{"formula": "orthorhombic CeNiAlSi3", "sg": "Cmcm, #63", "xc": "LDA", "remark": "doubtful: it includes the strain energy of another functional's geometry", "energy of formation [eV per atom]": -0.54}